Simulation summary

Within r2SCAN with HSE06 band edges, a vanadium substitutional on Hf in Hf₃GeO₈ (space group I4̄2m) (4d site at (0, 0.5, 0.25)) is found to have a unpaired electrons (charge +1) of 0.00, a unpaired electrons (charge 0) of 1, a unpaired electrons (charge -1) of 2, a unpaired electrons (charge -2) of 3 and a unpaired electrons (charge -3) of 2.
Within DFT-r2SCAN, a zinc metagermanate ilmenite(101̄1) slab (O termination above Ge) is found to have a surface energy of 1.4 J/m².
A S interstitial in TiBa₂S₄ (space group P2₁/m) (at the defect's most favorable μ limit) was studied in r2SCAN+rVV10 with HSE06 band edges, where its formation energy with Fermi level at valence band top (charge +2) equals -0.02 eV, its formation energy with Fermi level at valence band top (charge +1) equals 0.51 eV, its formation energy with Fermi level at valence band top (charge 0) equals 0.54 eV, its formation energy with Fermi level at valence band top (charge -1) equals 3.33 eV and its formation energy with Fermi level at valence band top (charge -2) equals 5.82 eV.
A Cl substitutional on O in Ga₂Y₄O₉ (space group P2₁/c) (Wyck. 4e, frac. coords [0.19, 0.01, 0.61]) was studied in r2SCAN with HSE06 band edges, where its zero phonon line (hole capture at charge -1) equals 3.78 eV, its relaxation energy (hole capture at charge -1) equals 1.70 eV, its mean phonon energy (hole capture at charge -1) equals 47 meV, its classical barrier to nonradiative capture (hole capture at charge -1) equals 0.63 eV, its emission peak if radiative (hole capture at charge -1) equals 2.07 eV and its emission width at 300 K (hole capture at charge -1) equals 0.78 eV.
Within r2SCAN with HSE06 band edges, a N substitutional on O in scheelite-type lanthanum arsenate is found to have a transition level above valence band (+3/+2) of 1.26 eV, a transition level below conduction band (+3/+2) of 5.02 eV, a transition level above valence band (0/-1) of 2.77 eV and a transition level below conduction band (0/-1) of 3.51 eV.
An In substitutional on Cd in CdCu₂SiSe₃S (space group Cm) was studied in r2SCAN with HSE06 band edges, where its zero phonon line (hole capture at charge 0) equals 1.46 eV, its relaxation energy (hole capture at charge 0) equals 0.41 eV, its mean phonon energy (hole capture at charge 0) equals 25 meV, its lower bound on the Huang Rhys factor (hole capture at charge 0) equals 16.8, its classical barrier to nonradiative capture (hole capture at charge 0) equals 0.66 eV and its emission peak if radiative (hole capture at charge 0) equals 1.04 eV.
Within r2SCAN+rVV10, the (011) surface of ZnSb2F12 (space group P-1) (ending in F over F and F) is found to have an outer atoms move out from slab middle (F) of 0.12 Å.
an Y₃Si₆N₁₁(111) slab (space group P4bm) (2 N termination above 2 Si and, on the other side, Y termination above 2 N) was studied in DFT-r2SCAN, where its mean surface energy equals 2.04 J/m² and its mean tensile surface stress averaged over directions equals -0.3 N/m.
Within DFT-HSE06, Cl on O's site in M-YTaO4 (space group C2/c) (site 8f at 0.16 0.29 0.66) (remark: further charges may be stable) is found to have a transition level above valence band (+1/-1) of 4.50 eV and a transition level below conduction band (+1/-1) of 1.22 eV.
a Lu₄Ba₃O₉(011̄2) slab (space group R32) (BaO termination above O, from the bulk band edges) was studied in DFT-r2SCAN, where its electron affinity equals 0.4 eV.
A random mixed crystal of AgIn₀.₁Ga₀.₉Te₂ (space group I4̄2d) was studied in DFT-HSE06, where its computed band gap equals 1.2 eV.
A neutral Pd vacancy in PdBa₂H₄ (space group Pnma) (Pd-rich conditions) was studied in DFT-r2SCAN, where its unrelaxed formation energy equals 1.71 eV and its change of net moment equals 0.0 μB.
Within r2SCAN+rVV10, a random mixed crystal of MoSe₀.₅S₁.₅ (space group P6₃/mmc) is found to have a mean nearest neighbour distances (Mo–Se) of 2.52 Å and a mean nearest neighbour distances (Mo–S) of 2.40 Å.
Within DFT-HSE06, a complex of a Cl substitutional on O and a Ca substitutional on Ga in beta-gallium oxide is found to have a transition level above valence band (+2/+1) of 0.33 eV, a transition level below conduction band (+2/+1) of 3.86 eV, a transition level above valence band (+1/0) of 0.48 eV and a transition level below conduction band (+1/0) of 3.70 eV.
Within DFT-r2SCAN, PdCrP (space group P6̄2m) is found to have a formation energy of -0.5 eV per atom.
Within DFT-r2SCAN, Sb interstitial migration in lanthanum oxide (space group P3̄m1) (hexagonal, net charge +5) is found to have a migration barrier (within the (0 0 1) plane) of 2.06 eV and a upper bound on the migration barrier (in all three dimensions) of 3.21 eV.
Within DFT-r2SCAN, the (100) surface of YCuS2 (space group Pnma) (ending in CuS over Y) is found to have an outer atoms move out from slab middle (Cu) of -0.94 Å and an outer atoms move out from slab middle (S) of 0.22 Å.
Within DFT-HSE06, the (31-1) surface of Pb2(SO4)F2 (space group C2/c) (ending in PbO3F over S, from the bulk band edges) is found to have an electron affinity of 1.9 eV.
Within DFT-HSE06, Ni(H₂PO₄)₂·2H₂O (space group P2₁/c) is found to have a computed layer band gap of 6.13 eV.
A complex of a substitutional C impurity and a substitutional B impurity in silicon was studied in DFT-HSE06, where its binding energy (positive if they attract) (B_Si(-1) + C_Si(0) → B_Si–C_Si(-1)) equals -0.75 eV.
a C15 Ir₂Ho(311) slab (half a layer of Ir termination above Ho) was studied in DFT-r2SCAN, where its surface energy equals 2.2 J/m².
Within DFT-r2SCAN, a neutral Ga vacancy in Hf2GaC (space group P63/mmc) (Ga-rich) is found to have a unrelaxed formation energy of 3.05 eV.
The (100) surface of Bi12NiO20 (space group I23) (ending in 2 O over Bi2O2) was studied in DFT-r2SCAN, where its work function equals 5.4 eV.
Within DFT-HSE06, interstitial Si in Cu2SiS3 (space group Cmc21) is found to have a zero phonon line (electron capture at charge 0) of 1.32 eV, a relaxation energy (electron capture at charge 0) of 0.42 eV, a mean phonon energy (electron capture at charge 0) of 34 meV, a lower bound on the Huang Rhys factor (electron capture at charge 0) of 12.6, a classical barrier to nonradiative capture (electron capture at charge 0) of 0.47 eV and an emission peak if radiative (electron capture at charge 0) of 0.89 eV.